We ran PBEsol ΔSCF on r2SCAN+rVV10 geometries on a Sn atom (in a molecule with no bond to the surface; bonded to 4 N) of intact adsorbed Sn(NMe2)4 on β-Si3N4(0001) termination carrying 6.0 NH2 + 6.0 NH per nm² (adsorbate coverage of 0.67 per nm²) (remark: not checked against measurements) and found that its Sn 3d5/2 core-level shift vs. Sn bonded to 4 N in gas-phase tetrakis(dimethylamido)tin is -0.42 eV.
We ran r2SCAN ΔSCF on r2SCAN+rVV10 geometries on a Sn atom (in C4H13N2OSn; bonded to 2 N and O, and to 2 O of the surface) of the adsorbed product of the step O-Sn(NMe2)3* + H2O → O-Sn(NMe2)2(OH)* + HNMe2 (earlier: Sn(NMe2)4 binds at O-H and loses NMe2 as HNMe2) on hydroxylated monoclinic HfO2(-111), with 2.3 terminal OH and 2.3 bridging OH per nm² (coverage 0.76 per nm²) (remark: not checked against measurements; the product may have lower forms) and found that its Sn 3d5/2 core-level shift vs. Sn bonded to 4 N in gas-phase tetrakis(dimethylamido)tin is 0.17 eV, its initial-state part of the Sn 3d5/2 shift (relative to Sn bonded to 4 N in gaseous Sn(NMe2)4) is 1.04 eV and its final-state (screening) part of the Sn 3d5/2 shift (relative to Sn bonded to 4 N in gaseous Sn(NMe2)4) is -0.87 eV.